Calculated properties

Q: What does DFT (r2SCAN) give for MnYSi(001) surface [P4/nmm] (remark: on (001), next to Y)?
A: The final-state energy for NH3 dissociation onto adjacent sites (r2SCAN) is -1.81 eV.

Q: What does DFT (r2SCAN) give for Co2WTiGe2(110) surface [I-42d] (remark: on (110), N next to Co and Ti, H to Co and W)?
A: The final-state energy for NH3 dissociation onto adjacent sites (r2SCAN) is -1.79 eV.